First-principles data

compound & case & method & mean Mn-C bond length [Å] & shortest intermolecular C-H contact [Å] & shortest intermolecular H-H contact [Å] & shortest intermolecular C-C contact [Å] \\
\hline
solid Mn(C17H23)2 (C17H23 has SMILES CC(C)(C)c1c[c-](C(C)(C)C)c2ccccc12) & molecular crystal, space group P21/c, 4 formula units per primitive cell & rev-vdW-DF2 & 2.385 & 2.54 & 2.02 & 3.62 \\